{"compound": "cubic PbSe₂", "space_group": "Pa3̄", "method": "DFT-HSE06", "theoretical smallest direct gap [eV]": 1.218}
{"compound": "tetragonal As₂Ga₂InSb (100)", "space_group": "I4̄m2", "system": "film 6.3 angstroms in thickness", "method": "DFT-HSE06", "theoretical smallest direct gap [eV]": 1.007}
{"compound": "orthorhombic CuKO₂ (100)", "space_group": "Cmcm", "system": "film 8.9 angstroms in thickness", "method": "HSEsol", "theoretical smallest direct gap [eV]": 2.825}
{"compound": "hexagonal CrN₂", "space_group": "P6̄m2", "method": "DFT-HSE06", "theoretical smallest direct gap [eV]": 0.964}
{"compound": "HgZn2S3", "space_group": "R3m", "system": "(11-20) surface, 7.8 Å film", "method": "HSEsol", "theoretical smallest direct gap [eV]": 2.676}
{"compound": "monoclinic Si (010)", "space_group": "C2/m", "system": "H-terminated 7.7 Å slab", "observed": "bulk Si (Fd-3m): smallest direct gap 3.4 eV (300 K)", "method": "DFT-PBEsol", "theoretical smallest direct gap [eV]": 2.209}
{"compound": "tetragonal C₄CaO₄ (110)", "space_group": "I4₁/amd", "system": "film 7.3 angstroms in thickness", "method": "HISS", "theoretical smallest direct gap [eV]": 5.835}
{"compound": "rhombohedral LuO₃Y (0001)", "space_group": "R3̄", "system": "film 14.9 angstroms in thickness", "method": "HISS", "theoretical smallest direct gap [eV]": 4.158}
{"compound": "orthorhombic CuS₃ScSn (110)", "space_group": "Cmc2₁", "system": "film 3.6 angstroms in thickness", "method": "TM", "theoretical smallest direct gap [eV]": 1.609}
{"compound": "tetragonal KLiTe₂Zn (100)", "space_group": "I4̄m2", "system": "film 4.3 angstroms in thickness", "method": "HSEsol", "theoretical smallest direct gap [eV]": 2.719}
{"compound": "rhombohedral AgCl", "space_group": "R3m", "observed": "AgCl (Fm-3m): smallest direct gap 5.15 eV", "method": "HISS", "theoretical smallest direct gap [eV]": 3.337}
{"compound": "Sn4GeTe5", "space_group": "I4", "system": "(100) surface, 19.7 Å film", "method": "DFT-HSE06", "theoretical smallest direct gap [eV]": 1.028}
{"compound": "tetragonal Sb₅ScY₄ (100)", "space_group": "I4/m", "system": "film 9.6 angstroms in thickness", "method": "DFT-HSE06", "theoretical smallest direct gap [eV]": 0.584}
{"compound": "tetragonal F₂O₃Sr₂Ti (100)", "space_group": "P4/nmm", "system": "film 9.4 angstroms in thickness", "method": "DFT-r2SCAN", "theoretical smallest direct gap [eV]": 3.485}
{"compound": "ScSbO4", "space_group": "P21/c", "system": "(001) surface, 13.2 Å film", "method": "DFT-HSE06", "theoretical smallest direct gap [eV]": 3.869}
{"compound": "rhombohedral BaLaNO (112̄0)", "space_group": "R3m", "system": "film 11.3 angstroms in thickness", "method": "DFT-PBEsol", "theoretical smallest direct gap [eV]": 1.067}
{"compound": "tetragonal Ag₂Br₂Cl₃Cs₃ (100)", "space_group": "I4/mmm", "system": "film 7.7 angstroms in thickness", "method": "DFT-HSE06", "theoretical smallest direct gap [eV]": 4.012}
{"compound": "orthorhombic Bi₃InTe₆ (110)", "space_group": "Cmc2₁", "system": "film 9.6 angstroms in thickness", "method": "DFT-r2SCAN", "theoretical smallest direct gap [eV]": 1.131}
{"compound": "MgCd4Se5", "space_group": "I-4", "system": "(100) surface, 9.6 Å film", "method": "BEEF-vdW", "theoretical smallest direct gap [eV]": 0.895}
{"compound": "MgCu2SiS4", "space_group": "I-42m", "system": "(100) surface, 8.1 Å film", "observed": "bulk MgCu2SiS4 (orthorhombic, Pmn21): band gap 3.2 eV", "method": "DFT-HSE06", "theoretical smallest direct gap [eV]": 2.113}
{"compound": "KNa₂Se₄V", "system": "(100)-oriented slab, thickness t ≈ 11 Å (ordered-cell indices), S substitution at the outermost Se sites", "method": "DFT-PBEsol", "theoretical smallest direct gap [eV]": 1.070}
{"compound": "tetragonal AgLiMoO₄ (100)", "space_group": "I4̄", "system": "film 7.6 angstroms in thickness", "method": "HSEsol", "theoretical smallest direct gap [eV]": 4.470}
{"compound": "trigonal BeSeTe₂Zn₂ (112̄0)", "space_group": "P3m1", "system": "film 6.1 angstroms in thickness", "method": "HISS", "theoretical smallest direct gap [eV]": 3.003}
{"compound": "monoclinic HgMgS₂ (010)", "space_group": "Cm", "system": "film 10.3 angstroms in thickness", "method": "SCAN+rVV10", "theoretical smallest direct gap [eV]": 1.981}